Computed values

CH2OH adsorbed on the Ir(111) surface precovered with 3.9 × 10^14 CO/cm², lateral cell area: 1.03 nm² / rev-vdW-DF2 / shortest interfacial C–Ir bond, adsorbate C to surface Ir 2.10 Å / shortest interfacial O–Ir bond, adsorbate O to surface Ir 2.25 Å / d(C–H) in the adsorbate 1.10 Å / d(C–O) in the adsorbate 1.48 Å / d(O–H) in the adsorbate 0.98 Å
α-cristobalite SiO2(101) with 4.9 single silanols per nm², etch step (*CH2)(*O)2SiF + HF(g) + NH3(g) → (*CH2)(*O)SiF2 + *OH + NH3(g) (HF breaking the Si-O back bond, with NH3 as the proton's relay; CH2 in place of one of the site's O neighbours), 1.63 nm² cell / HSE06-D3(BJ)//r2SCAN+rVV10 with a CCSD(T) cluster correction (remark: r2SCAN+rVV10 missed its lab check on barriers; a higher saddle may lie on the way; a proton is already shared or passed in the adsorbed state) / E_a (from the adsorbed state) 1.40 eV
tetragonal zirconium silicate (No. 141), P_Si-H_i associate, lowest-energy structure taken separately for each charge / DD-r2SCAN (remark: not checked against measurements) / lowest eigenvalue of the elastic dipole tensor in charge state 0 (positive for lattice expansion) -3.8 eV / middle principal value of the elastic dipole tensor P_ij at q = 0 (positive = expands the crystal) 0.6 eV / maximum eigenvalue of the elastic dipole tensor P_ij for q = 0 (positive = expansive) 3.8 eV
single Y adatom on clean AlN(10-10) / r2SCAN+rVV10 / nearest-neighbor N distance at the lowest-energy site 2.19 Å / height above the topmost atom of the clean surface at the most stable adsorption site 1.73 Å / Bader partial charge at the energetically preferred site 1.31 e / abs(m_s) of the adatom from Hirshfeld partitioning, lowest-energy adsorption site 0.34 μB
Si solutes at the symmetric Σ3 (111)[1-10] tilt boundary in bcc W, interstitial, 5.75 solute atoms/nm² / PBEsol + Landauer transport (remark: the same calculation in r2SCAN missed its lab check on pure metals' clean boundaries; the solute changed the boundary's structure; may not be converged) / added area-specific resistance vs. the undoped boundary 0.44 fΩ m² / RA 1.85 fΩ m² / average electron reflection coefficient 63.3 % / Landauer conductance per unit area 0.3414 ×10¹⁵ S/m²
gaseous GaH(NH3), name: amminehydridogallium / binary-encounter-Bethe (BEB) theory on G0W0 levels//ωB97X-D3(BJ) (remark: not checked against measurements) / electron-impact total ionization cross section (TICS) at 50 eV 7.86 Å² / electron-impact total ionization cross section (TICS) at 70 eV 7.99 Å² / electron-impact total ionization cross section (TICS) at 100 eV 7.60 Å² / electron-impact total ionization cross section (TICS) at 200 eV 6.03 Å² / electron-impact total ionization cross section (TICS) at 500 eV 3.71 Å² / electron-impact total ionization cross section (TICS) at 1000 eV 2.34 Å²
Mo(100) surface carrying 7.6 adsorbed bromine atoms per nm², with no termination before adsorption, removal of one surface atom as Mo(g), A = 0.79 nm² per surface cell / r2SCAN+rVV10 (remark: not checked against measurements; an upper bound; r2SCAN+rVV10's magnetism here may be an artefact) / ΔE_removal at the most favorable site found, with any ligands drawn from the surface 6.45 eV
rhombohedral LaAlO3 (R-3c), interstitial Fe / HSE (remark: a lower state may be missing; less sure for a partly filled d or f shell; r2SCAN misplaces the host's 4f levels; the host's gap may be too narrow; this method missed its lab check) / (2+/3+) triple donor level above the valence band 1.65 eV / (2+/3+) triple donor level below the conduction band 3.83 eV / (1+/2+) double donor level above the valence band 2.99 eV / (1+/2+) double donor level below the conduction band 2.48 eV / (0/1+) donor level above the valence band 3.85 eV / (0/1+) donor level below the conduction band 1.63 eV